Task: estimate the r²SCAN+rVV10 result for Ti(OiPr)4 adsorbed on bare TiN(100) (coverage 0.56 per nm², intact).
Answer: d$_{min}$(O_ads-Ti_surf) 2.08 Å, d$_{min}$(Ti_ads-N_surf) 1.91 Å and largest-magnitude change in Ti-O bond length on adsorption (signed) 0.214 Å

Q: What does rev-vdW-DF2 give for Cr(CO)$_{6}$ on unpassivated C54-TiSi$_{2}$(001) (coverage 0.64 per nm², intact) (remark: the thin slab distorts; the surface is metastable, as it has a lower form)?
A: The d$_{min}$(O_ads-Ti_surf) is 1.89 Å.

Q: What does r²SCAN+rVV10 give for BuOH adsorbed on hydroxylated anatase TiO2(001), with 4.7 terminal OH per nm² (coverage 0.78 per nm², intact) (remark: the real surface's reconstruction is left out)?
A: The d$_{min}$(O_ads-Ti_surf) is 2.16 Å, the largest-magnitude change in C-O bond length on adsorption (signed) is 0.027 Å and the largest-magnitude change in C-H bond length on adsorption (signed) is -0.012 Å.